DFT results

tetragonal PtCoLaSi2 [P4/nmm, No. 129] was studied in SevenNet-l3i5 (machine-learned potential), where its C44 equals 44.17 GPa, its isotropic Poisson ratio (VRH) equals 0.368, its polycrystalline P-wave velocity equals 4.610 km s⁻¹, its isotropic aggregate VS equals 2.104 km s⁻¹ and its Debye temperature from elastic constants equals 273.3 K.
Within MACE-MPA-0 (machine-learned potential), tetragonal Cu5Ni4 [I4/mmm, No. 139] is found to have a C44 of 104.7 GPa, an isotropic Poisson ratio (VRH) of 0.316, a polycrystalline P-wave velocity of 5.156 km s⁻¹, an isotropic aggregate VS of 2.674 km s⁻¹ and a Debye temperature from elastic constants of 394.8 K.